Task: estimate the r2SCAN+rVV10 result for a free-standing (100) film of 6 cation layers cut from polar orthorhombic (Pca21) HfO2 (polar axis c, 1×2 cell, bare, doped with 2 Sc for Hf and 1 O vacancy per 51 Å² cell, dopants in the middle layers) (remark: not checked against measurements; the doped film is only metastable).
Answer: mean change on doping in the bond vectors of cation layer 1 (counted from the surface, mean of both faces) 0.19 Å, mean change on doping in the bond vectors of cation layer 2 (counted from the surface, mean of both faces) 0.22 Å and mean change on doping in the bond vectors of cation layer 3 (counted from the surface, mean of both faces) 0.23 Å

Task: estimate the r2SCAN+rVV10 result for a free-standing (001) film of 6 cation layers cut from antipolar orthorhombic (Pbca) ZrO2 (indexed on a 10.1 × 5.3 × 5.1 Å cell, bare, doped with 1 La for Zr and 1 interstitial H per 53 Å² cell, dopants in the outermost cation layer) (remark: not checked against measurements; includes a lasting rearrangement of the host).
Answer: mean change on doping in the bond vectors of cation layer 1 (counted from the face near the dopants) 0.52 Å, mean change on doping in the bond vectors of cation layer 2 (counted from the face near the dopants) 0.21 Å, mean change on doping in the bond vectors of cation layer 3 (counted from the face near the dopants) 0.04 Å, mean change on doping in the bond vectors of cation layer 4 (counted from the face near the dopants) 0.02 Å, mean change on doping in the bond vectors of cation layer 5 (counted from the face near the dopants) 0.01 Å and mean change on doping in the bond vectors of cation layer 6 (counted from the face near the dopants) 0.00 Å

Task: estimate the r2SCAN+rVV10 result for a free-standing (100) slab of polar orthorhombic (Pca21) HfO₂ with 6 cation layers (polar c axis, 1×2 surface cell (51 Å²), unpassivated, 2 In_Hf + 1 V_O per cell, In in the surface cation layer) (remark: not checked against measurements; the doped film is only metastable).
Answer: mean change on doping in the bond vectors of cation layer 1 (counted from the face near the dopants) 0.51 Å, mean change on doping in the bond vectors of cation layer 2 (counted from the face near the dopants) 0.15 Å, mean change on doping in the bond vectors of cation layer 3 (counted from the face near the dopants) 0.03 Å, mean change on doping in the bond vectors of cation layer 4 (counted from the face near the dopants) 0.01 Å, mean change on doping in the bond vectors of cation layer 5 (counted from the face near the dopants) 0.01 Å and mean change on doping in the bond vectors of cation layer 6 (counted from the face near the dopants) 0.00 Å

Task: estimate the r2SCAN+rVV10 result for a vacuum-separated HfO₂ (001) slab containing 6 cation layers and constructed from the monoclinic structure (space group P21/c) (2×1 cell, bare faces, 2 aluminum in place of hafnium and 1 oxygen vacancy per 53 Å² cell, dopants in the first cation layer from the surface) (remark: not checked against measurements).
Answer: mean change on doping in the bond vectors of cation layer 1 (counted from the face near the dopants) 0.68 Å, mean change on doping in the bond vectors of cation layer 2 (counted from the face near the dopants) 0.15 Å, mean change on doping in the bond vectors of cation layer 3 (counted from the face near the dopants) 0.05 Å, mean change on doping in the bond vectors of cation layer 4 (counted from the face near the dopants) 0.02 Å, mean change on doping in the bond vectors of cation layer 5 (counted from the face near the dopants) 0.01 Å and mean change on doping in the bond vectors of cation layer 6 (counted from the face near the dopants) 0.00 Å

Q: What does r2SCAN+rVV10 give for a vacuum-separated ZrO₂ (1̄11) slab containing 6 cation layers and constructed from the monoclinic structure (space group P21/c) (2x1 cell, bare film, Al-doped at 2 Zr sites with 1 O vacancy, cell area 89 Å², dopants in the 2nd cation layer) (remark: not checked against measurements)?
A: The mean change on doping in the bond vectors of cation layer 1 (counted from the face near the dopants) is 0.23 Å, the mean change on doping in the bond vectors of cation layer 2 (counted from the face near the dopants) is 0.31 Å, the mean change on doping in the bond vectors of cation layer 3 (counted from the face near the dopants) is 0.10 Å, the mean change on doping in the bond vectors of cation layer 4 (counted from the face near the dopants) is 0.03 Å, the mean change on doping in the bond vectors of cation layer 5 (counted from the face near the dopants) is 0.01 Å and the mean change on doping in the bond vectors of cation layer 6 (counted from the face near the dopants) is 0.00 Å.

Task: estimate the r2SCAN+rVV10 result for an unsupported 6-cation-layer ZrO₂ (101) slab cleaved from the tetragonal P42/nmc phase (orientation referred to a 3.6 Å × 3.6 Å × 5.2 Å cell, uncovered faces, each 45 Å² cell containing 2 Ga in place of central-layer Zr plus 1 O vacancy) (remark: not checked against measurements; the doped film is only metastable).
Answer: mean change on doping in the bond vectors of cation layer 1 (counted from the surface, mean of both faces) 0.14 Å, mean change on doping in the bond vectors of cation layer 2 (counted from the surface, mean of both faces) 0.15 Å and mean change on doping in the bond vectors of cation layer 3 (counted from the surface, mean of both faces) 0.41 Å

Task: estimate the r2SCAN+rVV10 result for a free-standing (110) film of 6 cation layers cut from rutile (P42/mnm) TiO2 (2×1 cell, bare, doped with 1 N for O and 1 F for O per 38 Å² cell, dopants in the middle layers) (remark: not checked against measurements).
Answer: mean change on doping in the bond vectors of cation layer 1 (counted from the surface, mean of both faces) 0.01 Å, mean change on doping in the bond vectors of cation layer 2 (counted from the surface, mean of both faces) 0.02 Å and mean change on doping in the bond vectors of cation layer 3 (counted from the surface, mean of both faces) 0.07 Å

Q: What does r2SCAN+rVV10 give for a free-standing (111) slab of polar orthorhombic (Pca21) Hf₀.₅Zr₀.₅O₂ with 6 cation layers (polar axis c, Hf and Zr in alternate planes, with 1 × (OH⁻ added on the positive face and H⁺ added on the negative face), doped with 2 Gd for Hf and 1 O vacancy per 45 Å² cell, dopants in the middle layers) (remark: not checked against measurements; the doped film is only metastable)?
A: The mean change on doping in the bond vectors of cation layer 1 (counted from the polarization's positive face) is 0.03 Å, the mean change on doping in the bond vectors of cation layer 2 (counted from the polarization's positive face) is 0.14 Å, the mean change on doping in the bond vectors of cation layer 3 (counted from the polarization's positive face) is 0.62 Å, the mean change on doping in the bond vectors of cation layer 4 (counted from the polarization's positive face) is 0.47 Å, the mean change on doping in the bond vectors of cation layer 5 (counted from the polarization's positive face) is 0.19 Å and the mean change on doping in the bond vectors of cation layer 6 (counted from the polarization's positive face) is 0.07 Å.